{"formula": "Sr2TmBiO6", "sg": "R-3", "xc": "HSE", "remark": "4f levels left out", "theoretical bandgap [eV]": 3.83}
{"formula": "gold silver antimonide Au2AgSb", "sg": "P4/mmm", "xc": "HSE", "theoretical bandgap [eV]": 0.00}
{"formula": "Ca2CrO6Sb", "sg": "P21/c", "xc": "HSE", "theoretical bandgap [eV]": 3.58}
{"formula": "cesium copper telluride CsCuTe", "sg": "C2/m", "xc": "HSE", "theoretical bandgap [eV]": 1.64}
{"formula": "barium palladium phosphide BaPd4P2", "sg": "Cmmm", "xc": "r²SCAN", "theoretical bandgap [eV]": 0.00}
{"formula": "Ti4CoSb2", "sg": "I4/mcm", "xc": "r²SCAN", "theoretical bandgap [eV]": 0.00}
{"formula": "C17H8F3N5", "sg": "P-1", "xc": "r2SCAN+rVV10", "theoretical bandgap [eV]": 1.07}
{"formula": "C10H2I2O2S2", "sg": "P21/c", "xc": "HSE", "theoretical bandgap [eV]": 1.65}
{"formula": "silver cobalt palladium selenide AgCo3Pd2Se8", "sg": "R3m", "xc": "HSE", "theoretical bandgap [eV]": 0.00}
{"formula": "intermetallic NbNi2Ir", "sg": "Pmmn", "xc": "r²SCAN", "theoretical bandgap [eV]": 0.00}
{"formula": "intermetallic PdCu3Au3", "sg": "R-3", "xc": "r²SCAN", "theoretical bandgap [eV]": 0.00}
{"formula": "CaLa2Se4", "sg": "Cmcm", "xc": "HSE", "theoretical bandgap [eV]": 1.92}